First-principles data

O-precovered Ru(0001) (0.25 ML, hcp sites, 2×2), surface Ru atom (bonded to 9 Ru, and to N of the adsorbate; 1.2 Å below the adsorbate-free surface's top heavy atom) beside intact adsorbed aniline, 0.99 nm⁻² coverage | r2SCAN+rVV10 | minimum bond distance r_min(Ru–Ru) 2.58 Å | longest Ru–Ru bond 2.73 Å | Ru(surface)-N(adsorbate) bond distance 2.23 Å